RPBE on rescaled r2SCAN geometries gives the Mn_Ru-C_i pair in Ru in P63/mmc (96-site supercell) (remark: not checked against measurements; the functionals find different magnetic states) a binding energy Eb in the most energetically favorable arrangement identified (positive values indicate attraction) of 0.312 eV.

RPBE on rescaled r2SCAN geometries gives the substitutional Ti-P pair (both on Mo sites) in Mo in Im-3m (108-site supercell, 5.22 Å apart, on lattice sites 5.23 Å apart, sharing no host neighbours) (remark: the same calculation in r2SCAN missed its lab check on indium's pairs in Cu and Ag) a binding energy (positive for attraction) of 0.003 eV.